Simulation summary

trigonal Hf4Se7Te (P3m1), (0001) in-plane biaxial strain of -1.5%; r²SCAN+D3(BJ); lattice constant a 3.718 Å; lattice constant c 25.33 Å; density 7.636 g/cm³; mean distance to the nearest neighbour 2.672 Å; shortest distance from Se to its first shell of neighbours 2.634 Å; longest distance from Se to its first shell of neighbours 2.662 Å
tetragonal GaCuMg2Se4 (I-4), pressurized to 6 GPa; HSE06 hybrid DFT; onset of strong absorption (10 per μm) 3.634 eV; reflectance at 589 nm 17.58 %; refractive index at 589 nm 2.444; extinction coefficient at 589 nm 0.000; refractive index at 193 nm 2.547; extinction coefficient at 193 nm 1.369